First-principles data

HSE06 gives Pb₆S₂TeSe₃ (C2) a ΔE_mix vs. C2/m Pb₃SSe₂ and C2/m Pb₃STe₂ of 6.426 meV/atom.